DFT results

r²SCAN-D4//ωB97X-D3(BJ) run on gas-phase dissociation GeCl3(OiPr) → GeCl3 + OiPr (remark: not checked against measurements) finished: bond dissociation energy (BDE) at 0 K = 3.45 eV